DFT results

formula  space group  case  functional  remark  surface energy γ [J/m2]
(010) Sc₃BiS₆ surface  P2₁/m  5.6 Å film  TM  doubtful: it includes the strain energy of another functional's geometry  0.92